First-principles data

We ran PBEsol on HSE06 geometries on Ti on Zr's site next to interstitial O in monoclinic ZrO2 (P21/c) (charge +1, spin 1/2, about C1 symmetry, nucleus: Zr with 8 O at 2.05 to 2.78 Å, 2.78 Å from the atom with the most spin) and found that its C_Q(⁹¹Zr) is -38.3 MHz and its N↑ − N↓ in the atom's Voronoi cell is 0.000 electrons.

When a complex of substitutional Al on the Zr site and H at an interstitial site in ordered Hf0.5Zr0.5O2 (Pc, monoclinic) (polar orthorhombic phase, Hf and Zr in alternate (001) planes, charge -1, spin 1/2, about C1 symmetry, nucleus: Zr with 7 O at 2.06 to 2.28 Å, 3.47 Å from the atom with the most spin) is calculated with HSE06 hybrid DFT (remark: not checked against measurements; this charge is never the stable one), the C_Q(⁹¹Zr) is -17.7 MHz and the EFG asymmetry (V_xx − V_yy)/V_zz is 0.82.

We ran PBEsol on HSE06 geometries on a complex of substitutional N on the O site and substitutional P on the Si site in zircon-type ZrSiO4 (charge -1, spin 1/2, about C1 symmetry, nucleus: Zr with 8 O at 2.20 to 2.32 Å, with the most spin) (remark: not checked against measurements; this charge is never the stable one) and found that its C_Q(⁹¹Zr) is -36.1 MHz.